compound & functional & remark & result \\
\hline
amorphous La$_{0.54}$Zr$_{0.32}$Si$_{0.14}$O$_{1.73}$ & DFT-r2SCAN & a learned potential made the glass & total dielectric constant (electronic + ionic) 22.1 \\
amorphous Si$_{0.74}$Na$_{0.26}$O$_{1.61}$ & DFT-r2SCAN & a learned potential made the glass & total dielectric constant (electronic + ionic) 5.15 \\
amorphous Sn$_{0.68}$Ge$_{0.19}$In$_{0.13}$O$_{1.94}$ & r2SCAN+rVV10 & a learned potential made the glass & mass density (ρ) 6.238 g/cc; Young's modulus 121 GPa; ⟨CN_cation⟩ 5.62; average distance between bonded atoms 2.038 angstrom; formation energy -1.74 eV/atom \\
amorphous Si$_{0.58}$C$_{0.22}$H$_{0.12}$O$_{0.08}$ (density 2.474 g/cm³) & DFT-r2SCAN & a learned potential made the glass & total dielectric constant (electronic + ionic) 12.9 \\
amorphous SiH (atomic ratio Si:H = 58:42, density 2.069 g/cm³) & DFT-r2SCAN & a learned potential made the glass & total dielectric constant (electronic + ionic) 11.6 \\
amorphous Si$_{0.46}$Al$_{0.36}$Mg$_{0.18}$O$_{1.64}$ & r2SCAN+rVV10 & a learned potential made the glass & mass density (ρ) 2.757 g/cc; Young's modulus 103 GPa; ⟨CN_cation⟩ 4.30; average distance between bonded atoms 1.773 angstrom; formation energy -3.05 eV/atom \\
amorphous Zn$_{0.59}$Al$_{0.23}$Zr$_{0.18}$O$_{1.29}$ & r2SCAN with HSE06's shift & a learned potential made the glass & real part of the refractive index at 633 nm 1.943 \\
amorphous Se$_{0.4}$As$_{0.31}$Te$_{0.29}$ & r2SCAN with HSE06's shift & a learned potential made the glass & real part of the refractive index at 1550 nm 3.425 \\
amorphous HfAlO$_x$N$_y$ (Hf:Al = 75:25, O:N = 75:25) & DFT-r2SCAN & a learned potential made the glass & total dielectric constant (electronic + ionic) 19.5 \\
amorphous Si74Sr26 oxide & DFT-r2SCAN & a learned potential made the glass & total dielectric constant (electronic + ionic) 6.60 \\
amorphous Te$_{0.76}$Ge$_{0.1}$Sb$_{0.09}$S$_{0.05}$ & r2SCAN with HSE06's shift & a learned potential made the glass; this method failed a lab check: Tauc gap, between like materials & theoretical Tauc band gap 0.531 eV \\
amorphous Sn$_{0.52}$Zn$_{0.32}$W$_{0.16}$O$_{1.84}$ & r2SCAN with HSE06's shift & a learned potential made the glass & theoretical Tauc band gap 3.06 eV; real part of the refractive index at 633 nm 2.041 \\
a-SiO$_2$–HfO$_2$–Al$_2$O$_3$ (44.6 mol% SiO$_2$, 41.1 mol% HfO$_2$, 14.3 mol% Al$_2$O$_3$) & r2SCAN with HSE06's shift & a learned potential made the glass & theoretical Tauc band gap 5.97 eV; real part of the refractive index at 633 nm 1.726 \\
amorphous Se$_{0.328}$Ge$_{0.31}$Si$_{0.2}$Te$_{0.162}$ & DFT-HSE06 & a learned potential made the glass & theoretical electronic gap not counting tail states 1.71 eV \\
amorphous InSnGaO$_x$ (In:Sn:Ga = 47:39:14) & DFT-r2SCAN & a learned potential made the glass & total dielectric constant (electronic + ionic) 14.3 \\
amorphous Si$_{0.4}$B$_{0.39}$Zn$_{0.21}$O$_{1.59}$ & DFT-r2SCAN & a learned potential made the glass & total dielectric constant (electronic + ionic) 5.34 \\